## sulfur in aluminum at 900 K
r2SCAN results
ΔG_seg at grain boundaries: -1.02 eV
minimum segregation energy: -1.35 eV
solute-induced volume change ΔV per solute atom: 6.94 Å³

## titanium in copper at 750 K
r2SCAN results
ΔG_seg at grain boundaries: -0.410 eV
minimum segregation energy: -0.527 eV
solute-induced volume change ΔV per solute atom: 5.16 Å³

## Ir in Ni at 700 K
r2SCAN results
ΔG_seg at grain boundaries: -0.203 eV
minimum segregation energy: -0.434 eV
solute-induced volume change ΔV per solute atom: 4.86 Å³

## cobalt in copper at 600 K
r2SCAN results
ΔG_seg at grain boundaries: -0.070 eV
minimum segregation energy: -0.074 eV
solute-induced volume change ΔV per solute atom: 0.419 Å³

## P in Ni at 600 K
r2SCAN results
ΔG_seg at grain boundaries: -1.03 eV
minimum segregation energy: -1.19 eV
solute-induced volume change ΔV per solute atom: -0.726 Å³

## nitrogen in nickel at 550 K
r2SCAN results
ΔG_seg at grain boundaries: -0.726 eV
minimum segregation energy: -1.01 eV
solute-induced volume change ΔV per solute atom: 7.55 Å³

## Ge in Al at 600 K
r2SCAN results
ΔG_seg at grain boundaries: -0.370 eV
minimum segregation energy: -0.427 eV
solute-induced volume change ΔV per solute atom: 1.99 Å³

## tantalum in silver at 600 K
r2SCAN results
ΔG_seg at grain boundaries: -0.129 eV
minimum segregation energy: -0.176 eV
solute-induced volume change ΔV per solute atom: 0.152 Å³

## chlorine in silver at 500 K
r2SCAN results
ΔG_seg at grain boundaries: -0.496 eV
minimum segregation energy: -0.677 eV
solute-induced volume change ΔV per solute atom: 6.50 Å³

## magnesium in copper at 500 K
r2SCAN results
ΔG_seg at grain boundaries: -0.471 eV
minimum segregation energy: -0.618 eV
solute-induced volume change ΔV per solute atom: 5.38 Å³

## technetium in copper at 450 K
r2SCAN results
ΔG_seg at grain boundaries: -0.302 eV
minimum segregation energy: -0.410 eV
solute-induced volume change ΔV per solute atom: 4.33 Å³

## thallium in copper at 400 K
r2SCAN results
ΔG_seg at grain boundaries: -0.750 eV
minimum segregation energy: -1.13 eV
solute-induced volume change ΔV per solute atom: 12.2 Å³

## magnesium in aluminum at 400 K
r2SCAN results
ΔG_seg at grain boundaries: -0.342 eV
minimum segregation energy: -0.421 eV
solute-induced volume change ΔV per solute atom: 5.55 Å³

## rhodium in nickel at 600 K
r2SCAN results
ΔG_seg at grain boundaries: -0.232 eV
minimum segregation energy: -0.447 eV
solute-induced volume change ΔV per solute atom: 4.21 Å³

## H in Cu at 600 K
r2SCAN results
ΔG_seg at grain boundaries: -0.212 eV
minimum segregation energy: -0.298 eV
solute-induced volume change ΔV per solute atom: 2.89 Å³

## selenium in aluminum at 600 K
r2SCAN results
ΔG_seg at grain boundaries: -0.798 eV
minimum segregation energy: -1.22 eV
solute-induced volume change ΔV per solute atom: 5.96 Å³